DFT results

crystal  symmetry  system  theory  remark  E_surf [J m-2]
Ca21HgSn6Te28  R-3  (0001) surface  r2SCAN  may be polar  0.76
BaPdPt2  Cm  (110) facet  r2SCAN  -  1.15
Fe2Pt3Al  P2/m  (001) facet  r2SCAN  -  1.73
NaBaScMoO6  F-43m  (110) facet  r2SCAN  -  1.18
TiTe3  P21/m  (101) surface  r2SCAN+D4  -  0.21
Li6TlSn8Br24  C2  (100) facet  r2SCAN  -  0.05
BaNd2Ir2H12Te  P-3m1  (10-12) facet  r2SCAN  -  0.39
K5PS  P63/mmc  (10-11) facet  r2SCAN+rVV10  perhaps lowered by a distortion  0.34
BaLa2Sn2Se  Pmmn  (001) facet  r2SCAN+rVV10  -  0.46
Ni9Pt7  R-3m  (0001) surface  r2SCAN  -  1.64
CuAl3PN5  C2221  (061) facet  r2SCAN  may be polar  2.52
BaCoGa6  P4/mmm  (112) facet, without spin polarization  PBEsol  -  0.99
PaPt5Si  P4/mmm  (113) facet  r2SCAN  -  1.39
KLiSiAs2  Fddd  (103) surface  r2SCAN  -  0.34
CaLaGe3  Cmcm  (010) surface  r2SCAN  -  0.53
Y2Zn4ThO4S5  P-4m2  (201) facet  r2SCAN  may be polar  0.89